| formula | symmetry | case | functional | formation energy from the elements [eV atom⁻¹] | lab value |
|---|---|---|---|---|---|
| Sc3Zr4Ir4Cu3Sn3Sb4 | C2 | - | DFT-r2SCAN | -0.85 | - |
| CuSe | F-43m | - | DFT-r2SCAN | -0.19 | CuSe (α, P63/mmc): formation enthalpy = -39.5 kJ/mol (298.15 K, direct synthesis calorimetry) |
| Sc8RhTi31N40 | P4/m | no spin | DFT-r2SCAN | -1.91 | - |
| Sn2Ge7Si2 | P42/ncm | - | HSEsol | 0.05 | - |